reaction Rh(CH2CHCH2)3(g) + 3/2 CH3OH(g) → Rh(s) + 3/2 HCHO(g) + 9/2 C2H2(g) + 9/2 H2(g)
functional: r2SCAN+rVV10//rev-vdW-DF2
remark: this method missed its lab check, putting depositions too far uphill
electronic reaction energy: 12.60 eV
reaction free energy with each gas at 1 bar (200 °C): 5.76 eV
reaction free energy with each gas at 1 bar (300 °C): 4.62 eV
reaction free energy with each gas at 1 bar (400 °C): 3.46 eV

reaction Ir(EtCp)(chd)(g) + 13 HCOOH(g) → Ir(s) + 26 CO(g) + 43/2 H2(g), chd: 1,3-cyclohexadiene
functional: RPBE//rev-vdW-DF2
remark: this method missed its lab check, putting depositions too far uphill
electronic reaction energy: 27.04 eV
reaction free energy with each gas at 1 bar (200 °C): -0.87 eV
reaction free energy with each gas at 1 bar (300 °C): -5.52 eV
reaction free energy with each gas at 1 bar (400 °C): -10.20 eV

the reaction MoCl5(g) + 5/2 CH3OH(g) → Mo(s) + 5/2 HCHO(g) + 5 HCl(g)
functional: rev-vdW-DF2
remark: this method missed its lab check, putting depositions too far uphill
electronic reaction energy: 3.58 eV
reaction free energy with each gas at 1 bar (200 °C): 0.43 eV
reaction free energy with each gas at 1 bar (300 °C): -0.09 eV
reaction free energy with each gas at 1 bar (400 °C): -0.61 eV

reaction Ru(cymene)(tmm)(g) + 28 H2O(g) → Ru(s) + 14 CO2(g) + 38 H2(g), cymene: p-cymene, tmm: trimethylenemethane
functional: r2SCAN+rVV10//rev-vdW-DF2
remark: this method missed its lab check, putting depositions too far uphill
electronic reaction energy: 16.47 eV
reaction free energy with each gas at 1 bar (200 °C): -2.04 eV
reaction free energy with each gas at 1 bar (300 °C): -4.49 eV
reaction free energy with each gas at 1 bar (400 °C): -7.05 eV

reaction 3 Ir(acac)(CO)2(g) + 10 SiH3Cl(g) → Ir3Si5(s) + 3 CH3C(O)CHCCH2(g) + 5 SiCl2(g) + 3/2 CO2(g) + 9/2 CO(g) + 15 H2(g) + 3/2 H2O(g), acac: acetylacetonate
functional: rev-vdW-DF2
remark: this method missed its lab check, putting depositions too far uphill
electronic reaction energy: 8.73 eV
reaction free energy with each gas at 1 bar (200 °C): -3.60 eV
reaction free energy with each gas at 1 bar (300 °C): -5.88 eV
reaction free energy with each gas at 1 bar (400 °C): -8.18 eV

reaction IrH(PF3)4(g) + SiH3N(CH3)2(g) → IrSi(s) + HN(CH3)2(g) + 4 PF3(g) + 3/2 H2(g)
functional: r2SCAN+rVV10//rev-vdW-DF2
remark: this method missed its lab check, putting depositions too far uphill
electronic reaction energy: 1.68 eV
reaction free energy with each gas at 1 bar (200 °C): -1.70 eV
reaction free energy with each gas at 1 bar (300 °C): -2.34 eV
reaction free energy with each gas at 1 bar (400 °C): -2.98 eV

the reaction 7 Al(CH3CH(CH2)CH3)3(g) + Ti(N(CH3)2)4(g) → Al3Ti(s) + 4 Al(CH3CH(CH2)CH3)2(N(CH3)2)(g) + 13/2 CH3CH(CH3)CH3(g) + 13/2 CH3C(CH2)CH3(g)
functional: RPBE//rev-vdW-DF2
remark: this method missed its lab check, putting depositions too far uphill
electronic reaction energy: -3.63 eV
reaction free energy with each gas at 1 bar (200 °C): -10.14 eV
reaction free energy with each gas at 1 bar (300 °C): -11.44 eV
reaction free energy with each gas at 1 bar (400 °C): -12.71 eV

the reaction 10/13 Al3Ta(s) + Ta(CH3)3Cl2(g) → 0.4103 Al4C3(s) + 2/3 AlCl3(s) + 23/13 TaC(s) + 9/2 H2(g)
functional: RPBE//rev-vdW-DF2
remark: this method missed its lab check, putting depositions too far uphill
electronic reaction energy: -0.50 eV
reaction free energy with each gas at 1 bar (200 °C): -2.67 eV
reaction free energy with each gas at 1 bar (300 °C): -2.96 eV
reaction free energy with each gas at 1 bar (400 °C): -3.25 eV